First-principles data

At the PBEsol level, the band of the Si-O stretch of OH bonded to Si (mixed with the bend of OH bonded to Si; motion of the slab's own bonds; 5 modes per cell) at the reacting site before the step O-H* + Hf(MeCp)2Me(OMe) → O-Hf(MeCp)Me(OMe)* + MeCpH on α-cristobalite SiO2(101) with 4.9 single silanols per nm² (1.6 nm² cell) (remark: such values missed their lab check in r2SCAN+rVV10) shows a harmonic vibrational frequency (intensity-weighted average) of 905 cm^-1.